Relaxed structures from a DFT study of the etch step (*O)SiF3 + ClF3(g) → *OClF2 + SiF4(g) (ClF3 breaking the last Si-O back bond; once the site has reacted with 2 HF) on α-cristobalite SiO2(101) with 4.9 F per nm²

They can include metastable forms, forms that only their symmetry keeps from distorting, and reference structures, such as a clean host or a free molecule. Many lattices were held, and may come from another functional. Learned potentials proposed many of the starting structures, and made any amorphous part.

A slab (1 Cl, 9 F, 10 H, 56 O and 31 Si atoms), relaxed in r2SCAN+rVV10 with the first 40 atoms held:
107
Lattice="12.8567 0 0 -2.0524 12.6918 0 0 0 25" pbc="T T F"
H 7.08 2.814 6
H 3.353 5.987 6
H -0.375 9.16 6
H 8.755 12.333 6
H 1.73 0.184 6.474
H 10.859 3.357 6.474
H 7.132 6.53 6.474
H 3.405 9.703 6.474
O 5.86 1.102 7.332
O 2.133 4.275 7.332
O 11.262 7.448 7.332
O 7.535 10.621 7.332
Si 6.589 2.542 7.355
Si 2.862 5.715 7.355
Si -0.866 8.888 7.355
Si 8.264 12.061 7.355
Si 2.254 0.295 7.843
O 9.267 0.518 7.774
Si 11.383 3.467 7.843
O 5.539 3.691 7.774
Si 7.656 6.64 7.843
O 1.812 6.864 7.774
Si 3.929 9.813 7.843
O 10.941 10.037 7.774
O 0 2.816 7.898
O 9.129 5.989 7.898
O 5.402 9.162 7.898
O 1.675 12.335 7.898
Si 5.232 0.017 8.345
O 2.383 1.84 8.29
Si 1.505 3.19 8.345
O 11.512 5.013 8.29
Si 10.634 6.363 8.345
O 7.785 8.186 8.29
Si 6.907 9.536 8.345
O 4.058 11.358 8.29
O 7.806 2.577 8.414
O 4.078 5.75 8.414
O 0.351 8.923 8.414
O 9.481 12.096 8.414
Si 9.103 1.717 8.844
Si 5.377 4.892 8.846
Si 1.651 8.066 8.843
Si 10.781 11.238 8.844
O 10.407 2.671 8.869
O 6.683 5.844 8.866
O 2.956 9.018 8.866
O -0.775 12.195 8.866
O 5.252 0.657 9.828
O 1.537 3.842 9.822
O 10.672 7.007 9.827
O 6.921 10.18 9.824
O 8.939 1.116 10.349
O 5.178 4.296 10.331
O 1.448 7.474 10.329
O 10.581 10.647 10.331
Si 4.622 0.423 11.3
O 0.198 2.181 11.313
Si 0.964 3.608 11.309
O 9.259 5.428 11.341
Si 10.095 6.811 11.319
O 5.777 8.344 11.284
Si 6.346 9.868 11.3
O 1.849 11.663 11.294
O 3.494 1.552 11.616
O -0.078 4.78 11.684
O 9.104 8.024 11.689
O 5.174 10.919 11.654
Si 9.614 1.396 11.782
Si 5.765 4.406 11.834
Si 2.068 7.656 11.812
Si -1.663 10.837 11.817
O 7.253 3.772 11.901
O 3.542 7.001 11.873
O -0.218 10.131 11.924
O 11.018 0.658 11.988
O 9.73 2.967 12.067
O 2.206 9.213 12.212
O -1.467 12.403 12.167
H 6.637 0.403 12.301
Si 12.559 1.038 12.326
Si 8.748 4.232 12.28
O 5.893 5.943 12.311
Si 5.063 7.319 12.298
Si 1.3 10.538 12.301
O 2.161 3.647 12.39
O 11.305 6.81 12.387
O 7.552 10.014 12.377
O 5.713 0.622 12.464
H 5.093 11.093 12.608
Si 3.432 2.713 12.741
O 8.47 0.665 12.797
O 4.772 3.601 12.806
Si -0.235 5.963 12.773
O 1.074 6.897 12.83
Si 8.878 9.194 12.777
O 10.158 10.168 12.855
F 5.089 7.952 13.741
F -0.171 1.569 13.797
F 8.818 4.686 13.782
F 1.35 11.091 13.773
F 3.207 2.08 14.158
F -0.438 5.345 14.2
F 8.676 8.565 14.202
F 5.626 11.624 14.22
Cl 8.8 0.294 14.356
F 9.879 1.652 14.498

A slab (1 Cl, 9 F, 10 H, 56 O and 31 Si atoms), relaxed in r2SCAN+rVV10 with the first 40 atoms held:
107
Lattice="12.8567 0 0 -2.0524 12.6918 0 0 0 25" pbc="T T F"
H 7.08 2.814 6
H 3.353 5.987 6
H -0.375 9.16 6
H 8.755 12.333 6
H 1.73 0.184 6.474
H 10.859 3.357 6.474
H 7.132 6.53 6.474
H 3.405 9.703 6.474
O 5.86 1.102 7.332
O 2.133 4.275 7.332
O 11.262 7.448 7.332
O 7.535 10.621 7.332
Si 6.589 2.542 7.355
Si 2.862 5.715 7.355
Si -0.866 8.888 7.355
Si 8.264 12.061 7.355
Si 2.254 0.295 7.843
O 9.267 0.518 7.774
Si 11.383 3.467 7.843
O 5.539 3.691 7.774
Si 7.656 6.64 7.843
O 1.812 6.864 7.774
Si 3.929 9.813 7.843
O 10.941 10.037 7.774
O 0 2.816 7.898
O 9.129 5.989 7.898
O 5.402 9.162 7.898
O 1.675 12.335 7.898
Si 5.232 0.017 8.345
O 2.383 1.84 8.29
Si 1.505 3.19 8.345
O 11.512 5.013 8.29
Si 10.634 6.363 8.345
O 7.785 8.186 8.29
Si 6.907 9.536 8.345
O 4.058 11.358 8.29
O 7.806 2.577 8.414
O 4.078 5.75 8.414
O 0.351 8.923 8.414
O 9.481 12.096 8.414
Si 9.103 1.716 8.846
Si 5.377 4.893 8.844
Si 1.651 8.066 8.842
Si 10.78 11.238 8.844
O 10.407 2.673 8.869
O 6.684 5.842 8.867
O 2.954 9.018 8.866
O -0.776 12.196 8.865
O 5.249 0.643 9.839
O 1.537 3.851 9.82
O 10.652 7.009 9.828
O 6.953 10.158 9.829
O 8.934 1.114 10.345
O 5.169 4.298 10.329
O 1.44 7.466 10.324
O 10.59 10.645 10.332
O 1.712 11.662 11.217
Si 4.55 0.386 11.27
O 0.19 2.194 11.3
Si 0.948 3.623 11.302
Si 10.058 6.831 11.317
O 5.714 8.353 11.262
Si 6.281 9.877 11.277
O 9.23 5.442 11.352
O 5.026 10.835 11.54
O 3.485 1.578 11.566
O -0.094 4.797 11.672
O 9.068 8.053 11.675
Si 9.591 1.391 11.79
Si 5.75 4.419 11.832
Si 2.036 7.661 11.815
Si -1.711 10.851 11.836
O 7.233 3.785 11.917
O 3.504 7.003 11.912
O 11.012 0.673 11.958
O -0.284 10.118 12.021
H 5.084 11.701 11.963
O 9.699 2.965 12.075
O 2.161 9.225 12.188
O -1.482 12.417 12.168
Si 12.542 1.055 12.314
Si 8.731 4.238 12.288
O 5.863 5.956 12.306
Si 5.032 7.333 12.302
Si 1.25 10.54 12.278
O 5.707 0.436 12.4
O 2.141 3.655 12.392
O 11.268 6.824 12.385
O 7.462 10.031 12.383
Si 3.416 2.72 12.711
O 8.454 0.599 12.751
O 4.76 3.597 12.8
Si -0.272 5.976 12.766
O 1.031 6.917 12.832
Si 8.802 9.22 12.763
O 10.067 10.216 12.849
H 5.572 0.058 13.277
F 5.092 7.958 13.747
F 1.424 11.168 13.718
F -0.178 1.597 13.782
F 8.808 4.689 13.793
F 3.219 2.035 14.113
F -0.478 5.345 14.186
F 8.613 8.575 14.182
F 5.326 11.852 14.267
Cl 8.662 0.342 14.354
F 9.934 1.554 14.422

A slab (1 Cl, 9 F, 10 H, 56 O and 31 Si atoms), relaxed in r2SCAN+rVV10 with the first 40 atoms held:
107
Lattice="12.8567 0 0 -2.0524 12.6918 0 0 0 25" pbc="T T F"
H 7.08 2.814 6
H 3.353 5.987 6
H -0.375 9.16 6
H 8.755 12.333 6
H 1.73 0.184 6.474
H 10.859 3.357 6.474
H 7.132 6.53 6.474
H 3.405 9.703 6.474
O 5.86 1.102 7.332
O 2.133 4.275 7.332
O 11.262 7.448 7.332
O 7.535 10.621 7.332
Si 6.589 2.542 7.355
Si 2.862 5.715 7.355
Si -0.866 8.888 7.355
Si 8.264 12.061 7.355
Si 2.254 0.294 7.843
O 9.266 0.518 7.774
Si 11.383 3.467 7.843
O 5.539 3.691 7.774
Si 7.656 6.64 7.843
O 1.812 6.864 7.774
Si 3.929 9.813 7.843
O 10.942 10.037 7.774
O 0 2.816 7.898
O 9.129 5.989 7.898
O 5.402 9.162 7.898
O 1.675 12.335 7.898
Si 5.232 0.017 8.345
O 2.383 1.84 8.29
Si 1.505 3.19 8.345
O 11.512 5.013 8.29
Si 10.634 6.363 8.345
O 7.785 8.186 8.29
Si 6.907 9.536 8.345
O 4.058 11.358 8.29
O 7.806 2.577 8.414
O 4.078 5.75 8.414
O 0.351 8.923 8.414
O 9.48 12.096 8.414
Si 9.102 1.721 8.832
Si 5.376 4.892 8.846
Si 1.651 8.065 8.846
Si 10.78 11.237 8.848
O 10.409 2.673 8.875
O 6.686 5.838 8.868
O 2.955 9.018 8.866
O -0.777 12.197 8.867
O 5.255 0.645 9.835
O 1.549 3.853 9.818
O 10.662 6.992 9.835
O 6.952 10.175 9.825
O 8.908 1.122 10.329
O 5.169 4.293 10.332
O 1.454 7.465 10.331
O 10.587 10.649 10.337
O 5.855 8.262 11.226
Si 4.696 0.333 11.322
Si 1.073 3.571 11.33
Si 10.16 6.731 11.347
Si 6.364 9.807 11.293
O 1.901 11.59 11.273
O 0.427 2.093 11.355
O 9.461 5.271 11.384
O 11.123 0.669 11.729
Si 9.658 1.303 11.729
O 3.618 1.475 11.728
O 5.075 10.665 11.675
O 7.326 3.77 11.774
Si 5.83 4.38 11.806
O -0.025 4.664 11.776
O 3.594 6.973 11.812
Si 2.112 7.61 11.804
O 9.102 7.865 11.78
Si -1.645 10.77 11.825
O -0.188 10.083 11.882
H 5.002 11.57 12.017
Si 12.607 0.981 12.291
O 9.701 2.807 12.278
O 2.327 3.671 12.343
Si 8.791 4.148 12.315
O 5.924 5.898 12.328
Si 5.11 7.284 12.261
O 2.219 9.153 12.251
O 7.588 9.945 12.347
Si 1.324 10.484 12.29
O -1.452 12.319 12.258
O 5.906 0.263 12.388
O 11.417 6.788 12.359
O 8.701 0.345 12.744
Si 3.538 2.699 12.775
O 4.934 3.496 12.813
Si -0.166 5.908 12.801
O 1.171 6.796 12.831
Si 8.885 9.108 12.798
O 10.199 10.039 12.837
H 6.239 0.987 12.947
F 5.122 7.936 13.694
F 1.342 11.077 13.749
F 12.517 1.536 13.76
F 8.746 4.664 13.797
F 7.327 1.771 14.105
F 3.263 2.147 14.217
F -0.41 5.356 14.25
F 8.658 8.547 14.246
Cl 8.756 0.663 14.329
F 8.076 12.335 14.546

A slab (1 Cl, 9 F, 10 H, 56 O and 31 Si atoms), relaxed in r2SCAN+rVV10 with the first 40 atoms held:
107
Lattice="12.8567 0 0 -2.0524 12.6918 0 0 0 25" pbc="T T F"
H 7.08 2.814 6
H 3.353 5.987 6
H -0.375 9.16 6
H 8.755 12.333 6
H 1.73 0.184 6.474
H 10.859 3.357 6.474
H 7.132 6.53 6.474
H 3.405 9.703 6.474
O 5.86 1.102 7.332
O 2.133 4.275 7.332
O 11.262 7.448 7.332
O 7.535 10.621 7.332
Si 6.589 2.542 7.355
Si 2.862 5.715 7.355
Si -0.866 8.888 7.355
Si 8.264 12.061 7.355
Si 2.254 0.295 7.843
O 9.267 0.518 7.774
Si 11.383 3.467 7.843
O 5.539 3.691 7.774
Si 7.656 6.64 7.843
O 1.812 6.864 7.774
Si 3.929 9.813 7.843
O 10.941 10.037 7.774
O 0 2.816 7.898
O 9.129 5.989 7.898
O 5.402 9.162 7.898
O 1.675 12.335 7.898
Si 5.232 0.017 8.345
O 2.383 1.84 8.29
Si 1.505 3.19 8.345
O 11.512 5.013 8.29
Si 10.634 6.363 8.345
O 7.785 8.186 8.29
Si 6.907 9.536 8.345
O 4.058 11.358 8.29
O 7.806 2.577 8.414
O 4.078 5.75 8.414
O 0.351 8.923 8.414
O 9.481 12.096 8.414
Si 5.377 4.893 8.843
Si 1.649 8.065 8.843
Si 10.777 11.237 8.846
Si 9.102 1.717 8.851
O 10.408 2.672 8.868
O 6.682 5.846 8.868
O 2.954 9.02 8.868
O -0.776 12.194 8.868
O 5.244 0.655 9.832
O 1.546 3.829 9.829
O 10.698 7.009 9.825
O 6.949 10.152 9.838
O 8.896 1.136 10.345
O 5.17 4.299 10.328
O 1.448 7.458 10.323
O 10.563 10.637 10.329
O 1.78 11.639 11.2
Si 4.631 0.356 11.297
Si 1.048 3.563 11.339
O 9.445 5.246 11.257
Si 10.157 6.695 11.309
O 5.607 8.474 11.309
Si 6.415 9.872 11.339
O 0.376 2.096 11.378
O 3.658 1.559 11.74
O 9.085 7.812 11.745
O 11.064 0.65 11.752
Si 9.581 1.282 11.805
O 7.296 3.816 11.828
Si 5.816 4.462 11.801
O -0.023 4.694 11.76
Si 2.07 7.636 11.805
Si -1.668 10.756 11.815
O 3.531 6.958 11.884
O -0.213 10.062 11.863
O 5.468 11.076 11.856
O 5.947 6.017 12.216
O 2.228 9.204 12.174
Si 1.286 10.508 12.238
O -1.498 12.305 12.247
Si 12.547 0.968 12.295
O 9.68 2.831 12.253
Si 8.801 4.175 12.266
Si 5.036 7.341 12.3
H 6.017 11.786 12.298
H 4.272 12.1 12.267
O 5.789 0.222 12.427
O 2.283 3.674 12.373
O 11.355 6.74 12.386
O 7.642 9.854 12.384
Si 3.544 2.769 12.805
O 4.882 3.66 12.838
Si -0.189 5.912 12.809
O 1.092 6.884 12.838
Si 8.938 9.015 12.809
O 10.227 9.974 12.839
O 8.721 0.43 12.899
F 8.814 4.773 13.722
F 1.344 11.1 13.694
F 12.485 1.491 13.777
F 5.079 7.893 13.773
Cl 7.427 1.255 13.967
F 3.298 2.195 14.24
F -0.385 5.34 14.256
F 8.742 8.432 14.251
F 8.623 1.758 14.951
F 6.29 1.988 15.017
